## a Ga vacancy near the interface of Al2O3 on As-terminated In0.5Ga0.5As(001), 2.4 Å into the In0.5Ga0.5As from interface 2, the lower As-terminated (001) face of In0.5Ga0.5As against Al2O3, at a site bonded to 4 As
HSE06 results
remark: one site in one model; one charge is only metastable; the defect moves or rebonds away from this site; not converged with the cell's size; this method missed its lab check; includes rebonding
defect level above the In₀.₅Ga₀.₅As VBM for a change of charge from +2 to +1 with atoms frozen in the initial-state geometry: 0.93 eV
E(q = +1, geometry of q = +2) − E(q = +1, relaxed geometry): 1.67 eV
ΔQ (+2/+1): 35.5 amu^½ Å